Calculations on the Y_{Al}-O_{N} associate in wurtzite aluminium nitride in P6₃mc, No. 186 (charge 0, spin 1/2, about C1 symmetry, nucleus: Al with 4 N at 1.86 to 1.90 Å, 3.09 Å from the atom with the most spin) with DD-PBE0 on HSE06 geometries (remark: this charge is never the stable one; the isotropic part lacks core polarization) yield an isotropic ²⁷Al HFCC of 34.5 MHz and a b(²⁷Al) = (A∥ − A_iso)/2 of 2.15 MHz. Calculations on the Si_{Al}-Cl_{O} associate in α-aluminum(III) oxide (charge -1, spin 1/2, about C1 symmetry, nucleus: Al with 6 O at 1.87 to 2.21 Å, 2.48 Å from the atom with the most spin) with PBEsol on HSE06 geometries (remark: the isotropic part lacks core polarization) yield an isotropic ²⁷Al HFCC of 111 MHz and a b(²⁷Al) = (A∥ − A_iso)/2 of 5.61 MHz.